Relaxed structures from a DFT study of N on O's site in amorphous In-Ga-Zn oxide (In:Ga:Zn = 2:3:1)

They can include metastable forms and reference structures, such as a clean host or a free molecule. Learned potentials proposed many of the starting structures, and made any amorphous part.

A periodic cell (Ga36In24NO101Zn12, charge +1), relaxed in r2SCAN:
174
Lattice="12.9499 0 0 0 12.9499 0 0 0 12.9499" pbc="T T T"
O 11.71 9.677 0.016
O 4.399 0.793 0.168
In 11.55 3.073 0.218
O 8.013 6.421 0.199
O 0.175 6.811 0.207
Ga 0.06 12.87 0.333
O 0.275 1.749 0.461
Zn 9.931 10.383 0.458
O 6.323 8.778 0.601
Zn 9.705 5.693 0.694
O 6.553 11.392 0.884
O 1.651 12.104 0.866
In 6.585 5.268 1.254
O 2.473 2.624 1.429
O 3.021 5.588 1.446
O 9.428 12.025 1.466
Ga 7.689 12.642 1.541
O 10.102 2.057 1.559
In 12.23 8.367 1.567
In 3.092 0.522 1.704
Ga 8.289 2.489 1.708
O 5.456 3.524 1.656
O 12.49 4.177 1.792
O 1.804 8.503 1.786
In 1.012 5.677 1.923
O 10.461 6.907 1.94
O 12.066 12.539 1.876
In 3.854 7.741 2.075
Ga 6.541 9.897 2.094
O 8.303 4.293 2.191
O 10.118 9.597 2.239
Ga 10.809 0.772 2.641
In 0.677 2.518 2.632
O 5.565 6.497 2.567
O 7.435 1.145 2.662
In 3.708 3.98 2.705
O 4.844 9.55 2.755
O 7.666 8.454 3.033
O 4.439 12.532 2.985
Ga 9.463 8.099 3.054
O 0.062 6.995 3.18
O 12.781 9.681 3.205
Ga 9.412 11.101 3.22
In 0.574 11.716 3.17
O 1.653 0.661 3.3
O 7.504 11.2 3.276
Zn 11.42 5.987 3.518
Zn 5.783 0.87 3.658
O 12.01 1.815 3.668
O 1.618 4.171 3.666
Ga 1.463 8.669 3.713
Ga 4.016 10.886 3.705
Ga 6.67 7.142 3.866
O 4.353 2.183 4.03
O 3.015 7.682 4.046
O 10.098 12.704 4.007
Ga 8.488 4.289 4.083
O 2.202 10.642 4.096
O 9.228 2.524 4.445
O 8.068 6.095 4.508
O 10.544 7.591 4.541
O 4.321 4.83 4.594
O 10.291 4.909 4.62
Zn 2.786 1.27 4.784
O 9.857 10.159 4.753
O 6.977 3.476 4.947
In 11.164 3.015 5.119
In 11.762 9.341 5.087
Zn 6.846 11.597 5.116
Ga 5.17 3.362 5.243
O 12.539 11.654 5.21
O 4.954 11.023 5.272
O 5.758 7.648 5.351
O 6.69 0.597 5.516
Ga 1.427 4.327 5.53
Ga 7.919 1.976 5.642
In 3.885 6.592 5.581
O 0.752 8.737 5.601
Ga 9.52 6.53 5.731
Ga 10.96 12.65 5.655
O 2.35 2.842 6.068
O 12.587 4.241 6.109
O 1.878 5.995 6.175
O 2.48 0.17 6.324
In 1.354 11.379 6.33
O 11.221 1.364 6.402
O 8.68 8.098 6.532
Ga 9.351 9.994 6.511
O 7.513 10.348 6.498
Ga 6.823 8.389 6.655
Ga 0.992 7.464 6.902
Ga 4.339 10.659 6.923
O 5.21 2.818 6.994
O 10.001 11.828 7.021
O 11.084 9.437 7.138
O 8.614 2.429 7.321
O 9.8 5.846 7.426
O 2.673 10.206 7.361
Ga 2.286 1.662 7.486
Zn 5.408 0.915 7.619
O 4.347 5.993 7.571
O 12.292 6.905 7.623
O 5.399 9.261 7.59
Ga 12.206 5.015 7.772
O 5.151 11.937 8.009
Ga 4.892 4.269 8.146
O 6.911 7.263 8.215
Zn 6.682 10.751 8.225
In 10.471 1.863 8.274
O 0.511 11.493 8.311
O 0.728 1.735 8.447
O 2.037 7.773 8.389
In 11.449 11.087 8.41
Ga 8.709 6.957 8.466
O 3.582 1.14 8.75
Ga 7.511 2.661 8.846
O 6.986 0.89 8.865
O 11.341 3.715 8.855
O 0.747 4.851 8.854
O 3.311 3.821 8.989
O 6.522 4.2 9.012
In 4.996 7.77 9.015
In 2.538 5.834 9.115
Ga 11.592 7.786 9.132
O 11.42 0.279 9.269
O 9.773 8.34 9.296
In 1.988 9.706 9.398
O 7.955 10.874 9.576
O 12.585 9.248 9.659
Zn 4.175 12.375 9.72
In 0.864 0.118 9.752
Zn 0.526 3.186 9.755
O 9.003 2.826 9.994
O 8.581 5.956 10.066
O 3.954 9.213 10.083
Ga 3.544 2.442 10.237
O 4.489 6.102 10.191
Ga 7.346 12.595 10.197
In 10.172 4.716 10.315
O 2.43 11.755 10.301
O 11.668 6.342 10.416
Ga 9.178 9.755 10.363
O 10.697 10.879 10.498
In 6.605 5.684 10.586
O 5.262 2.149 10.703
O 1.793 1.786 10.919
O 5.738 12.061 10.882
Ga 10.785 12.812 10.95
O 8.915 0.137 10.979
O 6.486 7.885 10.988
O 1.883 6.348 11.129
Ga 12.436 10.095 11.364
Ga 0.158 5.848 11.509
Ga 9.005 1.91 11.634
O 1.314 9.636 11.604
O 12.595 12.189 11.591
O 10.832 1.552 11.825
O 0.214 3.96 11.774
In 4.915 9.129 11.942
O 3.262 3.622 11.955
O 8.892 9.325 12.111
In 3.67 5.671 12.186
Zn 2.371 11.174 12.226
O 5.738 4.937 12.314
O 10.122 4.349 12.376
Ga 1.692 2.798 12.531
Ga 7.609 8.06 12.482
In 5.365 2.685 12.657
Zn 1.772 8.099 12.717
Ga 5.352 12.231 12.693
O 4.128 10.832 12.791
O 7.206 0.699 12.928
N 7.592 2.152 12.87
O 3.721 7.683 12.882

A periodic cell (Ga36In24NO101Zn12, charge +1), relaxed in HSE06:
174
Lattice="12.9499 0 0 0 12.9499 0 0 0 12.9499" pbc="T T T"
O 11.726 9.658 0.014
O 4.431 0.783 0.202
In 11.553 3.065 0.209
O 8.003 6.423 0.209
O 0.184 6.805 0.204
Ga 0.073 12.867 0.332
O 0.272 1.745 0.45
Zn 9.94 10.36 0.457
O 6.34 8.802 0.582
Zn 9.716 5.729 0.657
O 1.673 12.124 0.831
O 6.542 11.403 0.906
In 6.581 5.265 1.26
O 2.473 2.602 1.43
O 3.005 5.58 1.46
O 9.43 12.015 1.461
Ga 7.699 12.638 1.536
O 10.108 2.055 1.557
O 5.432 3.54 1.648
In 12.256 8.368 1.575
In 3.093 0.512 1.704
Ga 8.294 2.481 1.705
O 12.526 4.154 1.753
O 1.799 8.496 1.796
In 1.004 5.671 1.92
O 10.464 6.925 1.925
O 12.092 12.543 1.884
In 3.843 7.73 2.09
Ga 6.539 9.897 2.092
O 8.273 4.274 2.199
O 10.119 9.604 2.244
Ga 10.828 0.778 2.635
O 7.433 1.14 2.647
In 0.682 2.511 2.619
O 5.572 6.511 2.554
In 3.695 3.973 2.704
O 4.838 9.549 2.743
Ga 9.462 8.105 3.037
O 7.667 8.451 3.025
O 4.418 12.535 3.004
O 0.05 6.982 3.16
O 12.78 9.684 3.216
Ga 9.415 11.107 3.215
In 0.565 11.72 3.206
O 1.647 0.655 3.297
O 7.512 11.188 3.281
Zn 11.397 6.011 3.521
Zn 5.78 0.876 3.653
O 12.012 1.841 3.654
O 1.615 4.149 3.665
Ga 1.479 8.697 3.724
Ga 4.013 10.88 3.703
Ga 6.669 7.147 3.862
O 4.351 2.192 4.035
O 10.121 12.707 3.994
Ga 8.483 4.287 4.084
O 3.018 7.687 4.056
O 2.199 10.629 4.072
O 9.223 2.532 4.459
O 8.059 6.091 4.498
O 10.522 7.6 4.535
O 4.319 4.829 4.585
O 10.285 4.907 4.61
Zn 2.774 1.279 4.785
O 9.889 10.189 4.754
O 6.978 3.48 4.963
In 11.159 3.022 5.105
In 11.761 9.327 5.091
Zn 6.833 11.598 5.117
Ga 5.172 3.367 5.239
O 12.559 11.672 5.228
O 4.938 11.006 5.276
O 5.758 7.638 5.35
O 6.7 0.601 5.5
Ga 1.424 4.321 5.524
Ga 7.918 1.981 5.649
In 3.886 6.581 5.575
O 0.733 8.704 5.592
Ga 10.959 12.654 5.649
Ga 9.486 6.547 5.724
O 2.337 2.84 6.079
O 12.587 4.233 6.103
O 1.881 5.987 6.166
O 2.472 0.186 6.336
O 11.215 1.375 6.387
In 1.333 11.429 6.388
O 8.663 8.125 6.496
Ga 9.347 9.999 6.493
O 7.511 10.36 6.504
Ga 6.815 8.404 6.646
Ga 0.984 7.445 6.898
Ga 4.325 10.655 6.929
O 5.198 2.836 6.992
O 10.005 11.833 7.013
O 11.078 9.453 7.133
O 8.616 2.415 7.333
O 9.752 5.867 7.409
O 2.65 10.232 7.377
Ga 2.288 1.672 7.5
O 4.347 5.999 7.57
O 12.29 6.886 7.636
O 5.386 9.26 7.59
Zn 5.397 0.932 7.65
Ga 12.236 4.998 7.772
O 5.139 11.935 8.005
Ga 4.891 4.278 8.149
O 6.918 7.296 8.211
Zn 6.674 10.755 8.223
In 10.482 1.877 8.256
O 0.471 11.518 8.328
O 2.021 7.762 8.387
In 11.428 11.097 8.405
O 0.742 1.725 8.476
Ga 8.699 6.954 8.479
O 3.587 1.155 8.759
O 11.319 3.733 8.836
O 0.769 4.836 8.847
O 6.978 0.907 8.879
Ga 7.522 2.671 8.852
O 3.322 3.833 9.007
O 6.517 4.199 9.018
In 5.015 7.76 9.015
In 2.543 5.839 9.126
Ga 11.597 7.774 9.144
O 11.396 0.299 9.26
O 9.777 8.329 9.3
In 2.002 9.675 9.41
O 7.945 10.87 9.584
O 12.589 9.233 9.668
Zn 4.175 12.375 9.721
In 0.871 0.111 9.768
Zn 0.554 3.185 9.776
O 8.998 2.842 10.008
O 8.57 5.942 10.068
O 3.955 9.171 10.089
O 4.495 6.102 10.191
Ga 7.35 12.599 10.195
Ga 3.549 2.454 10.253
In 10.17 4.72 10.31
O 2.426 11.738 10.278
O 11.679 6.327 10.416
Ga 9.183 9.757 10.354
O 10.701 10.882 10.481
In 6.599 5.668 10.598
O 5.255 2.166 10.729
O 1.814 1.773 10.934
O 5.743 12.087 10.882
Ga 10.785 12.823 10.937
O 8.918 0.139 10.969
O 6.48 7.863 10.995
O 1.889 6.332 11.132
Ga 12.442 10.088 11.361
Ga 0.164 5.837 11.516
Ga 9 1.905 11.63
O 1.32 9.628 11.599
O 12.589 12.191 11.589
O 10.822 1.552 11.83
O 0.226 3.95 11.762
In 4.91 9.095 11.948
O 3.254 3.629 11.968
O 8.901 9.31 12.095
In 3.673 5.663 12.189
Zn 2.383 11.169 12.213
O 5.738 4.94 12.322
O 10.169 4.375 12.366
Ga 1.694 2.791 12.537
Ga 7.611 8.056 12.475
In 5.375 2.676 12.675
Zn 1.776 8.089 12.722
O 4.146 10.818 12.748
Ga 5.361 12.222 12.691
O 7.233 0.693 12.926
N 7.593 2.122 12.876
O 3.725 7.663 12.9
